Calculated properties

- non-crystalline InGaZnO4 formed by cooling at 3 kelvin per picosecond, In atom (with a share of the trapped electrons; neighbours O at 2.14, 2.19, 2.26 and 2.43 Å; nearest metal Ga at 2.67 Å; 2.54 Å from the defect) at interstitial H (charge -1; as a hydroxyl; nearest metals Ga at 2.4 Å, In at 2.5 Å, Zn at 2.6 Å, In at 2.6 Å and Ga at 3.5 Å): r2SCAN meta-GGA (remark: a learned potential made the glass; metals trap two of the electrons, and in HSE06 such forms are almost never as stable as charge +1; includes a lasting rearrangement of the glass) gain of s electrons in the atom's sphere (relative to the same atom without the defect) 0.12